DFT results

With hybrid DFT (HSE06), we obtain for Sr-Ge co-doped wurtzite GaN with 4.17% Sr and 4.17% Ge on the cation sites (fully relaxed, single Ga44Sr2Ge2N48 SQS) (remark: not checked against measurements) a piezoelectrically stiffened longitudinal sound velocity along the c axis of 7.86 km s⁻¹.

With rev-vdW-DF2, we obtain for gaseous Ga2(C11H23NO3)2(Me)2 (C11H23NO3 has SMILES COCCN(CC(C)(C)[O-])CC(C)(C)[O-]) (from the crystal with space group P-1, 1 formula unit per primitive cell, hypothetical packing copied from the Al analogue) a total dipole moment μ_tot of 0.00 D, a mean r(Ga–O) of 1.950 angstrom, a mean r(Ga–C) of 1.973 angstrom and a mean r(Ga–N) of 2.377 angstrom.